Simulation summary

Nd$_{8}$Ti$_{8}$O$_{19}$Se$_{9}$ in C2/m was studied in DFT-r2SCAN (remark: 4f levels left out), where its calculated band gap equals 0.72 eV.